Task: estimate the DFT (LDA) result for cubic Ca$_{4}$Te$_{3}$S in Pm-3m (remark: doubtful: it includes the strain energy of another functional's geometry).
Answer: ΔE$_{mix}$ vs. Fm-3m CaS and Fm-3m CaTe 82.18 meV atom⁻¹